HSE06 ΔSCF on r²SCAN geometries gives a Zn atom (neighbours O at 1.93, 1.96 and 2.05 Å; H at 1.64 Å; nearest metal In at 2.91 Å; 1.64 Å from the defect) at an O vacancy holding two H (charge 0; as two H on metals; the missing O was bonded to 3 In and 1 Zn; nearest metals In at 2.0 Å, Zn at 2.1 Å, In at 2.2 Å, In at 2.3 Å and Zn at 3.6 Å) in amorphous In-Ga-Zn-O (In:Ga:Zn = 2:1:2) (remark: not checked against measurements; a learned potential made the glass) a core-level Zn 2p binding-energy shift (relative to its element's mean in the defect-free film) of 0.27 eV.

HSE06 ΔSCF on r²SCAN geometries gives a Zn atom (neighbours O at 1.94, 2.00 and 2.01 Å; H at 1.74 Å; nearest metal Zn at 2.74 Å; 1.74 Å from the defect) at an O vacancy holding one H (charge +1; as H on metal; the missing O was bonded to 2 In and 1 Zn; nearest metals Zn at 2.0 Å, In at 2.1 Å, In at 2.5 Å, Zn at 2.8 Å and Zn at 3.2 Å) in amorphous oxide of In and Zn in the atomic ratio 1:5 (remark: not checked against measurements; a learned potential made the glass; without the cell's charged background, about 0.2 eV higher per unit of positive charge) a core-level Zn 2p binding-energy shift (relative to its element's mean in the defect-free film) of 0.27 eV.

HSE06 ΔSCF on r²SCAN geometries predicts that a Zn atom (neighbours O at 1.95, 1.98, 2.06, 2.10 and 2.44 Å; nearest metal Zn at 2.98 Å; 3.72 Å from the defect) at interstitial H (charge +1; as a hydroxyl; nearest metals Ga at 2.4 Å, Ga at 2.5 Å, Ga at 2.6 Å, Zn at 2.9 Å and Zn at 3.1 Å) in amorphous oxide of Ga and Zn in the atomic ratio 1:1 (remark: not checked against measurements; a learned potential made the glass; includes a lasting rearrangement of the glass; without the cell's charged background, about 0.2 eV higher per unit of positive charge) has a core-level Zn 2p binding-energy shift (relative to its element's mean in the defect-free film) of -0.07 eV.

HSE06 ΔSCF on r²SCAN geometries gives a Zn atom (neighbours O at 1.93, 1.95 and 1.98 Å; H at 1.65 Å; nearest metal Zn at 2.77 Å; 1.65 Å from the defect) at interstitial H (charge -1; as H on metal; nearest metals Zn at 1.7 Å, In at 2.0 Å, Zn at 2.7 Å, In at 2.8 Å and Zn at 2.9 Å) in amorphous In-Zn oxide (In:Zn = 1:2) (remark: not checked against measurements; a learned potential made the glass; usually not the lowest form at this charge; includes a lasting rearrangement of the glass; without the cell's charged background, about 0.2 eV higher per unit of positive charge) a core-level Zn 2p binding-energy shift (relative to its element's mean in the defect-free film) of -0.03 eV.

HSE06 ΔSCF on r²SCAN geometries predicts that a Zn atom (with a share of the trapped electrons; neighbours O at 1.97, 2.09 and 2.10 Å; nearest metal Zn at 2.43 Å; 1.48 Å from the defect) at an O vacancy with one H 2.6 Å away (charge -1; as H on metal; the missing O was bonded to 4 Zn; the metals nearest to the vacant site are Zn at 1.5 Å, Zn at 1.6 Å, Zn at 1.8 Å, Zn at 2.1 Å and Zn at 3.5 Å) in amorphous oxide of Ga and Zn in the atomic ratio 1:2 (remark: not checked against measurements; a learned potential made the glass; metals trap two of the electrons, and in HSE06 such forms are almost never as stable as charge +1; without the cell's charged background, about 0.2 eV higher per unit of positive charge) has a core-level Zn 2p binding-energy shift (relative to its element's mean in the defect-free film) of 0.01 eV.

r²SCAN ΔSCF predicts that a Zn atom (with a share of the trapped electrons; neighbours O at 1.98, 1.99 and 2.04 Å; nearest metal In at 2.57 Å; 1.54 Å from the defect) at an O vacancy (charge 0; the missing O was bonded to 2 In and 2 Zn; nearest metals Zn at 1.5 Å, In at 1.9 Å, In at 2.3 Å, Zn at 2.3 Å and Zn at 3.5 Å) in amorphous In-Ga-Zn-O (In:Ga:Zn = 3:1:1) (remark: not checked against measurements; a learned potential made the glass; it may ionize in a larger cell) has a core-level Zn 2p binding-energy shift (relative to its element's mean in the defect-free film) of 0.01 eV.

r²SCAN ΔSCF gives a Zn atom (with a share of the trapped electrons; neighbours O at 1.93, 2.00 and 2.05 Å; nearest metal Zn at 2.53 Å; 3.89 Å from the defect) at interstitial H (charge -1; as a hydroxyl; nearest metals Ga at 2.5 Å, In at 2.7 Å, In at 3.0 Å, Ga at 3.1 Å and Zn at 3.1 Å) in amorphous In-Ga-Zn-O (In:Ga:Zn = 1:2:1) (remark: not checked against measurements; a learned potential made the glass; it may ionize in a larger cell; metals trap two of the electrons, and in HSE06 such forms are almost never as stable as charge +1; without the cell's charged background, about 0.2 eV higher per unit of positive charge) a core-level Zn 2p binding-energy shift (relative to its element's mean in the defect-free film) of -0.59 eV.

LAK ΔSCF on r²SCAN geometries predicts that a Zn atom (neighbours O at 1.94, 2.01 and 2.10 Å; H at 1.58 Å; nearest metal Zn at 2.73 Å; 1.58 Å from the defect) at interstitial H (charge -1; as H on metal; nearest metals Zn at 1.6 Å, In at 2.6 Å, Zn at 2.7 Å, Ga at 3.1 Å and Zn at 3.1 Å) in amorphous In-Ga-Zn-O (In:Ga:Zn = 5:1:6) (remark: not checked against measurements; a learned potential made the glass; usually not the lowest form at this charge; includes a lasting rearrangement of the glass; without the cell's charged background, about 0.2 eV higher per unit of positive charge) has a core-level Zn 2p binding-energy shift (relative to its element's mean in the defect-free film) of 0.19 eV.

LAK ΔSCF on r²SCAN geometries gives a Zn atom (neighbours O at 2.02, 2.03, 2.06, 2.07 and 2.14 Å; nearest metal Ga at 2.72 Å) in amorphous In-Ga-Zn-O (In:Ga:Zn = 1:4:1) (defect-free, quenched sample 5) (remark: not checked against measurements; a learned potential made the glass) a core-level Zn 2p binding-energy shift (relative to its element's mean in the defect-free film) of -0.42 eV.

LAK ΔSCF on r²SCAN geometries gives a Zn atom (neighbours O at 1.95, 1.96, 1.99 and 2.13 Å; nearest metal Ga at 2.80 Å) in amorphous In-Ga-Zn-O (In:Ga:Zn = 2:1:3) (defect-free, quenched sample 5) (remark: not checked against measurements; a learned potential made the glass) a core-level Zn 2p binding-energy shift (relative to its element's mean in the defect-free film) of 0.33 eV.

LAK ΔSCF on r²SCAN geometries predicts that a Zn atom (neighbours O at 1.90, 1.97 and 1.98 Å; H at 1.72 Å; nearest metal Ga at 3.01 Å; 1.72 Å from the defect) at an O vacancy holding two H (charge 0; as two H on metals; the missing O was bonded to 1 In, 1 Ga and 1 Zn; nearest metals Ga at 1.7 Å, Zn at 2.0 Å, In at 2.6 Å, Zn at 3.0 Å and In at 3.6 Å) in InGaZnO4 in a low-density amorphous state at 5.24 g/cm³ (remark: not checked against measurements; a learned potential made the glass; includes a lasting rearrangement of the glass) has a core-level Zn 2p binding-energy shift (relative to its element's mean in the defect-free film) of -0.09 eV.

HSE06 ΔSCF on r²SCAN geometries predicts that a Zn atom (neighbours O at 2.01, 2.02, 2.04, 2.15 and 2.22 Å; nearest metal Ga at 2.96 Å; 3.84 Å from the defect) at an O vacancy (charge +2; the missing O was bonded to 1 In and 2 Ga; nearest metals Ga at 1.7 Å, In at 2.3 Å, Ga at 2.9 Å, Ga at 3.0 Å and In at 3.5 Å) in amorphous In-Ga-Zn-O (In:Ga:Zn = 3:2:1) (remark: not checked against measurements; a learned potential made the glass; without the cell's charged background, about 0.2 eV higher per unit of positive charge) has a core-level Zn 2p binding-energy shift (relative to its element's mean in the defect-free film) of 0.15 eV.

r²SCAN ΔSCF gives a Zn atom (neighbours O at 1.98, 1.99 and 2.08 Å; H at 1.58 Å; nearest metal Zn at 3.00 Å; 1.58 Å from the defect) at an O vacancy holding one H (charge -1; as H on metal; the missing O was bonded to 2 In and 2 Zn; nearest metals Zn at 2.1 Å, In at 2.2 Å, In at 2.3 Å, Zn at 2.8 Å and Zn at 3.0 Å) in amorphous oxide of In and Zn in the atomic ratio 1:3 (remark: not checked against measurements; a learned potential made the glass; it may ionize in a larger cell; metals trap two of the electrons, and in HSE06 such forms are almost never as stable as charge +1; without the cell's charged background, about 0.2 eV higher per unit of positive charge) a core-level Zn 2p binding-energy shift (relative to its element's mean in the defect-free film) of 0.04 eV.

LAK ΔSCF on r²SCAN geometries predicts that a Zn atom (neighbours O at 1.90, 2.01 and 2.17 Å; H at 1.63 Å; nearest metal Zn at 2.62 Å; 1.63 Å from the defect) at an O vacancy holding two H (charge 0; as two H on metals; the missing O was bonded to 1 Ga and 3 Zn; nearest metals Ga at 1.6 Å, Zn at 2.1 Å, Zn at 2.2 Å, Zn at 3.0 Å and Zn at 3.5 Å) in amorphous Ga-Zn oxide (Ga:Zn = 1:5) (remark: not checked against measurements; a learned potential made the glass; includes a lasting rearrangement of the glass) has a core-level Zn 2p binding-energy shift (relative to its element's mean in the defect-free film) of -0.12 eV.

LAK ΔSCF on r²SCAN geometries gives a Zn atom (neighbours O at 2.03, 2.03, 2.05 and 2.15 Å; H at 1.76 Å; nearest metal Zn at 2.75 Å; 1.76 Å from the defect) at interstitial H (charge -1; as H on metal; nearest metals Zn at 1.8 Å, Zn at 1.8 Å, Zn at 2.5 Å, Zn at 2.7 Å and In at 3.0 Å) in amorphous In-Ga-Zn-O (In:Ga:Zn = 1:1:2) (remark: not checked against measurements; a learned potential made the glass; usually not the lowest form at this charge; without the cell's charged background, about 0.2 eV higher per unit of positive charge) a core-level Zn 2p binding-energy shift (relative to its element's mean in the defect-free film) of -0.28 eV.

HSE06 ΔSCF on r²SCAN geometries gives a Zn atom (with a share of the trapped electrons; neighbours O at 1.94 and 2.06 Å; nearest metal Zn at 2.50 Å; 1.07 Å from the defect) at an O vacancy with one H 2.9 Å away (charge -1; as H on metal; the missing O was bonded to 4 Zn; the metals nearest to the vacant site are Zn at 1.1 Å, Zn at 1.6 Å, Zn at 2.2 Å, Zn at 3.2 Å and Zn at 3.3 Å) in amorphous In-Ga-Zn-O (In:Ga:Zn = 1:1:4) (remark: not checked against measurements; a learned potential made the glass; metals trap two of the electrons, and in HSE06 such forms are almost never as stable as charge +1; includes a lasting rearrangement of the glass; without the cell's charged background, about 0.2 eV higher per unit of positive charge) a core-level Zn 2p binding-energy shift (relative to its element's mean in the defect-free film) of 0.33 eV.

r²SCAN ΔSCF gives a vacancy of S next to a vacancy of Zn in zinc-blende ZnS (space group F-43m) (charge 0, atom: Zn with 3 S at 2.24 to 2.27 Å, 2.9 Å from the defect) (remark: such values missed their lab check, which had only other elements) a core-level Zn 2p binding-energy shift (relative to the perfect crystal) of 0.76 eV, an initial-state part of the Zn 2p shift (relative to the perfect crystal) of 0.72 eV and a final-state (screening) part of the Zn 2p shift (relative to the perfect crystal) of 0.04 eV.

r²SCAN ΔSCF on HSE06 geometries gives a Zn atom (bonded to 3 O at 1.83 to 2.08 Å and 1 N at 2.02 Å; bonded to the added N; 0.2 Å into the amorphous InGaZnO4 from the interface) at N on O's site with added H (charge 0; 0.7 Å into the amorphous InGaZnO4 from the interface) in a stack of a-Al2O3 on a-InGaZnO4 (remark: atoms' shifts narrowly missed their lab check; one small model of the interface; includes a wider rearrangement of the stack) a core-level Zn 2p binding-energy shift (relative to the same atom without the defect) of 0.46 eV.

LAK ΔSCF on r²SCAN geometries predicts that a Zn atom (neighbours O at 2.01, 2.07 and 2.21 Å; H at 1.63 and 1.79 Å; nearest metal Ga at 2.95 Å; 1.63 Å from the defect) at an O vacancy holding two H (charge 0; as two H on metals; the missing O was bonded to 2 Ga and 2 Zn; nearest metals Zn at 1.7 Å, Ga at 2.0 Å, Ga at 2.2 Å, Zn at 2.4 Å and Zn at 3.5 Å) in amorphous Ga-Zn oxide (Ga:Zn = 2:1) (remark: not checked against measurements; a learned potential made the glass) has a core-level Zn 2p binding-energy shift (relative to its element's mean in the defect-free film) of 0.21 eV.

LAK ΔSCF on r²SCAN geometries predicts that a Zn atom (neighbours O at 1.99, 1.99, 2.01 and 2.48 Å; H at 1.71 Å; nearest metal Ga at 2.82 Å; 1.71 Å from the defect) at interstitial H (charge -1; as H on metal; nearest metals Zn at 1.7 Å, Ga at 1.7 Å, Zn at 2.5 Å, Ga at 2.9 Å and Ga at 3.1 Å) in amorphous oxide of Ga and Zn in the atomic ratio 5:1 (remark: not checked against measurements; a learned potential made the glass; usually not the lowest form at this charge; without the cell's charged background, about 0.2 eV higher per unit of positive charge) has a core-level Zn 2p binding-energy shift (relative to its element's mean in the defect-free film) of -0.23 eV.

r²SCAN ΔSCF predicts that a Zn atom (neighbours O at 2.03, 2.09, 2.10 and 2.15 Å; H at 1.76 Å; nearest metal Zn at 2.79 Å; 1.76 Å from the defect) at interstitial H (charge -1; as H on metal; nearest metals Zn at 1.8 Å, In at 2.0 Å, In at 3.3 Å, In at 3.3 Å and In at 3.4 Å) in amorphous oxide of In and Zn in the atomic ratio 5:1 (remark: not checked against measurements; a learned potential made the glass; usually not the lowest form at this charge; without the cell's charged background, about 0.2 eV higher per unit of positive charge) has a core-level Zn 2p binding-energy shift (relative to its element's mean in the defect-free film) of -0.06 eV.

PBEsol ΔSCF on r²SCAN geometries predicts that the Zn(Al)–Cu(i) complex in α-aluminium oxide (space group R-3c, rhombohedral) (charge 0, atom: Zn with 6 O at 1.89 to 2.33 Å, part of the defect) (remark: such values missed their lab check, which had only other elements) has a core-level Zn 2p binding-energy shift (relative to Zn on Al's site at charge -1) of 0.79 eV.

HSE06 ΔSCF on r²SCAN geometries gives a Zn atom (neighbours O at 1.86, 1.94, 2.05 and 2.12 Å; nearest metal Zn at 2.71 Å; 2.72 Å from the defect) at an O vacancy (charge +2; the missing O was bonded to 2 In, 1 Ga and 1 Zn; nearest metals In at 2.1 Å, Ga at 2.4 Å, In at 2.7 Å, Zn at 2.7 Å and In at 3.5 Å) in amorphous In-Ga-Zn oxide (In:Ga:Zn = 2:1:1) (remark: not checked against measurements; a learned potential made the glass; without the cell's charged background, about 0.2 eV higher per unit of positive charge) a core-level Zn 2p binding-energy shift (relative to its element's mean in the defect-free film) of -0.13 eV.

LAK ΔSCF on r²SCAN geometries gives a Zn atom (neighbours O at 1.90, 1.90 and 1.94 Å; H at 1.84 Å; nearest metal Ga at 2.92 Å; 1.84 Å from the defect) at an O vacancy holding two H (charge +2; as one H on metal and a hydroxyl; the missing O was bonded to 1 In and 2 Zn; nearest metals Zn at 1.9 Å, Zn at 2.0 Å, In at 2.1 Å, In at 3.3 Å and Ga at 3.4 Å) in amorphous In-Ga-Zn oxide (In:Ga:Zn = 3:1:2) (remark: not checked against measurements; a learned potential made the glass; without the cell's charged background, about 0.2 eV higher per unit of positive charge) a core-level Zn 2p binding-energy shift (relative to its element's mean in the defect-free film) of 0.45 eV.

r²SCAN ΔSCF gives a Zn atom (neighbours O at 1.97, 2.00, 2.08, 2.12 and 2.19 Å; nearest metal Zn at 2.91 Å) in amorphous In-Zn oxide (In:Zn = 2:1) (defect-free, quenched sample 5) (remark: not checked against measurements; a learned potential made the glass) a core-level Zn 2p binding-energy shift (relative to its element's mean in the defect-free film) of 0.15 eV.

PBEsol ΔSCF on r²SCAN geometries gives the B(Ga)–Zn(Ga) complex in wurtzite gallium(III) nitride (charge -1, atom: Zn with 4 N at 2.01 to 2.08 Å, part of the defect) (remark: such values missed their lab check, which had only other elements) a core-level Zn 2p binding-energy shift (relative to Zn on Ga's site at charge -1) of 0.13 eV.

LAK ΔSCF on r²SCAN geometries predicts that a random atom in amorphous In-Ga-Zn oxide (In:Ga:Zn = 10:1:1) (defect-free) (remark: not checked against measurements; a learned potential made the glass) has a core-level Zn 2p binding-energy shift (relative to its element's mean in the defect-free film, highest of 14 sites) of 0.44 eV, a scatter (1σ) of the core-level Zn 2p binding-energy shift (over 14 sites) of 0.28 eV, a core-level Zn 2p binding-energy shift (relative to its element's mean in the defect-free film, mean over the 8 sites where it's bonded to 4 O) of 0.00 eV and a core-level Zn 2p binding-energy shift (relative to its element's mean in the defect-free film, mean over the 6 sites where it's bonded to 5 O) of -0.11 eV.

r²SCAN ΔSCF predicts that the Li(Zn)–v(Zn) complex in zincblende zinc(II) selenide (charge -1, atom: Zn with 3 Se at 2.37 to 2.40 Å, 4.4 Å from the defect) (remark: such values missed their lab check, which had only other elements) has a core-level Zn 2p binding-energy shift (relative to the perfect crystal) of 0.38 eV, an initial-state part of the Zn 2p shift (relative to the perfect crystal) of 0.35 eV and a final-state (screening) part of the Zn 2p shift (relative to the perfect crystal) of 0.03 eV.

r²SCAN ΔSCF gives a Zn atom (neighbours O at 1.89, 2.00, 2.00 and 2.03 Å; nearest metal In at 3.01 Å; 2.49 Å from the defect) at interstitial H (charge +1; as a hydroxyl; nearest metals Zn at 2.5 Å, Zn at 2.5 Å, In at 2.7 Å, In at 3.0 Å and In at 3.0 Å) in amorphous In-Zn oxide (In:Zn = 1:1) (remark: not checked against measurements; a learned potential made the glass; without the cell's charged background, about 0.2 eV higher per unit of positive charge) a core-level Zn 2p binding-energy shift (relative to its element's mean in the defect-free film) of 0.13 eV.

LAK ΔSCF on r²SCAN geometries predicts that a Zn atom (with a share of the trapped electrons; neighbours O at 1.96, 2.02 and 2.03 Å; nearest metal Zn at 2.40 Å; 1.83 Å from the defect) at an O vacancy holding one H (charge -1; as H on metal; the missing O was bonded to 4 Zn; nearest metals Zn at 1.6 Å, Zn at 1.8 Å, Zn at 1.8 Å, Zn at 2.3 Å and Zn at 3.1 Å) in amorphous In-Ga-Zn-O (In:Ga:Zn = 1:3:6) (remark: not checked against measurements; a learned potential made the glass; metals trap two of the electrons, and in HSE06 such forms are almost never as stable as charge +1; without the cell's charged background, about 0.2 eV higher per unit of positive charge) has a core-level Zn 2p binding-energy shift (relative to its element's mean in the defect-free film) of -0.37 eV.

LAK ΔSCF on r²SCAN geometries gives a Zn atom (neighbours O at 1.93, 2.03, 2.31 and 2.31 Å; H at 1.61 Å; nearest metal In at 3.16 Å; 1.61 Å from the defect) at an O vacancy with one H 3.5 Å away (charge -1; as H on metal; the missing O was bonded to 3 In and 1 Zn; the metals nearest to the vacant site are In at 1.9 Å, In at 2.2 Å, In at 2.2 Å, In at 2.4 Å and Zn at 2.9 Å) in amorphous In-Ga-Zn oxide (In:Ga:Zn = 4:2:3) (remark: not checked against measurements; a learned potential made the glass; it may ionize in a larger cell; metals trap two of the electrons, and in HSE06 such forms are almost never as stable as charge +1; without the cell's charged background, about 0.2 eV higher per unit of positive charge) a core-level Zn 2p binding-energy shift (relative to its element's mean in the defect-free film) of -0.32 eV.

HSE06 ΔSCF predicts that a Zn atom (bonded to 3 O at 1.97 to 2.08 Å and 1 Zn at 2.51 Å; 1.7 Å from the defect's centre; 2.2 Å into the amorphous InGaZn4O7 from the interface) at an O vacancy (charge 0; 1.4 Å into the amorphous InGaZn4O7 from the interface) in a stack of a-Al2O3 on a-InGaZn4O7 (remark: atoms' shifts narrowly missed their lab check; one small model of the interface) has a core-level Zn 2p binding-energy shift (relative to the same atom without the defect) of -0.07 eV.